Simulation summary

## Ba₃Ag₂Si₂Te₈ [I4̄2d, No. 122], temperature: 300
Boltzmann equation in PET-MAD, on a structure that the potential relaxed and DFT didn't results
mean relative phonon linewidth at 300 K (BTE, machine-learning potential): 13.32 %

## Nb₁₂GaGe₃(1 1 1) surface [Fm3̄, No. 202]
DFT-r2SCAN results
work function: 3.80 eV

## ordered AlSb₀.₅As₀.₅(2 1 1) surface [I4̄2d, No. 122]
DFT-r2SCAN results
surface formation energy: 0.82 J m-2

## Y₂Mg₂Ru [I4/mmm, No. 139]
anisotropic Eliashberg theory in r2SCAN results
anisotropic Eliashberg T_c (r2SCAN): 0.0 K

## CaPt₃O₆ [Immm, No. 71]
Boltzmann equation in r2SCAN results
ratio of coherence conductivity κ_c to total lattice thermal conductivity κ_L at 300 K (BTE with the r2SCAN functional): 2.93 %
κ_L,max/κ_L,min at 300 K (r2SCAN, BTE): 1.28
smallest principal value of the lattice thermal conductivity tensor at 300 K from the Boltzmann transport equation with r²SCAN: 9.94 W/(m·K)
average phonon linewidth-to-frequency ratio at 300 K from the Boltzmann transport equation with r2SCAN: 2.08 %
r2SCAN BTE lattice thermal conductivity at 300 K, averaged over x, y and z: 11.36 W/(m·K)

## CaCo2MnO6 [Cm], temperature: 300
Boltzmann equation in the hybrid HSE06 results
remark: without scattering by spins
average lattice thermal conductivity at 300 K (HSE06): 30.2 W/(m·K)
lattice thermal conductivity along the least conductive direction at 300 K (BTE, HSE06): 9.01 W/(m·K)
κ_L anisotropy (max/min) at 300 K from the HSE06 phonon BTE: 4.69

## Zn₂AsI [I4̄2d, No. 122]
r2SCAN+rVV10 results
κ_L along the highest-κ direction at 300 K (r2SCAN, BTE): 1.39 W/(m·K)

## CaCo2GeO6 [C2/m]
DFT-HSE06 results
calculated E_gap: 4.79 eV